{"formula": "gas-phase oxidative addition Mo(EtCp)2 + CH3OH → MoH(CH3O)(EtCp)2", "xc": "r²SCAN-D4//ωB97X-D3(BJ)", "remark": "the same calculation in ωB97M-V missed its lab check on activation energies", "activation enthalpy at 298 K relative to the separated reactants on the triplet surface [kJ mol⁻¹]": 93.5}
{"formula": "gas-phase protolysis SiH(N(CH3)2)3 + HI → SiI(N(CH3)2)3 + H2", "xc": "PBE0-D3(BJ)//ωB97X-D3(BJ)", "remark": "the same calculation in ωB97M-V missed its lab check on activation energies; a far lower saddle may exist", "ΔH‡(298 K) relative to separated reactants on the singlet surface [kJ mol⁻¹]": 90.1}
{"formula": "exchange reaction GeCl₄(g) + SiF₄(g) → GeCl₃F(g) + SiClF₃(g)", "xc": "PBE0-D3(BJ)//ωB97X-D3(BJ)", "remark": "not checked against measurements", "ΔH‡(298 K) relative to separated reactants on the singlet surface [kJ mol⁻¹]": 165.0}
{"formula": "gas-phase protolytic ligand exchange between PtF₆ and HN(CH₃)₂ forming Pt(N(CH₃)₂)F₅ and HF", "xc": "PBE0-D3(BJ)//ωB97X-D3(BJ)", "remark": "the same calculation in ωB97M-V missed its lab check on activation energies; strong spin-orbit coupling is left out", "activation enthalpy at 298 K relative to the separated reactants on the triplet surface [kJ mol⁻¹]": -109.1}
{"formula": "gas-phase conversion of RuOClF₃ to RuOCl₂F₂ via protonolysis by HCl with release of HF", "xc": "PBE0-D3(BJ)//ωB97X-D3(BJ)", "remark": "the same calculation in ωB97M-V missed its lab check on activation energies", "ΔH‡(298 K) relative to separated reactants on the singlet surface [kJ mol⁻¹]": 27.6}
{"formula": "gas-phase protolysis Sc(acac)3 + HCl → Sc(acac)2Cl + Hacac", "case": "Hacac: acetylacetone (enol), acac: acetylacetonate", "xc": "ωB97M-V//ωB97X-D3(BJ)", "remark": "this method missed its lab check on activation energies; the saddle lies below the separated products", "ΔH‡(298 K) relative to separated reactants on the singlet surface [kJ mol⁻¹]": 2.2}
{"formula": "the gas-phase protolysis B(CH3)2(OCH3) + CH3OH → B(CH3)(OCH3)2 + CH4", "xc": "PW6B95-D3(BJ)//ωB97X-D3(BJ)", "remark": "the same calculation in ωB97M-V missed its lab check on activation energies", "ΔH‡(298 K) relative to separated reactants on the singlet surface [kJ mol⁻¹]": 117.1}
{"formula": "O-transfer channel of the gas-phase RuCl₂(CO)₂ + N₂O reaction leading to RuOCl₂(CO)₂ + N₂", "xc": "PW6B95-D3(BJ)//ωB97X-D3(BJ)", "remark": "the same calculation in ωB97M-V missed its lab check on activation energies; a far lower saddle may exist", "ΔH‡(298 K) relative to separated reactants on the singlet surface [kJ mol⁻¹]": 97.4}
{"formula": "exchange reaction W(CH₃)₆(g) + GeH₄(g) → WH(CH₃)₅(g) + GeH₃CH₃(g)", "xc": "PBE0-D3(BJ)//ωB97X-D3(BJ)", "remark": "not checked against measurements", "ΔH‡(298 K) relative to separated reactants on the singlet surface [kJ mol⁻¹]": 76.7}
{"formula": "the gas-phase protolysis SiF3NH2 + NH3 → SiF2(NH2)2 + HF", "xc": "CCSD(T)//ωB97X-D3(BJ)", "remark": "the same calculation in ωB97M-V missed its lab check on activation energies", "ΔH‡(298 K) relative to separated reactants on the singlet surface [kJ mol⁻¹]": 96.5}
{"formula": "gas-phase H₂S activation by MoCl₄ through oxidative addition to yield MoH(SH)Cl₄", "xc": "ωB97M-V//ωB97X-D3(BJ)", "remark": "this method missed its lab check on activation energies; the saddle lies below the product", "ΔH‡(298 K) relative to separated reactants on the singlet surface [kJ mol⁻¹]": 131.5}
{"formula": "the gas-phase silylation Ni(dmap)2 + Si2H6 → Ni(SiH3)(dmap) + SiH3OCH(CH2N(CH3)2)(CH3)", "case": "dmap: 1-dimethylamino-2-propoxide", "xc": "PW6B95-D3(BJ)//ωB97X-D3(BJ)", "remark": "not checked against measurements; the saddle lies below the separated products; spin-contaminated", "ΔH‡(298 K) relative to separated reactants on the singlet surface [kJ mol⁻¹]": 46.9}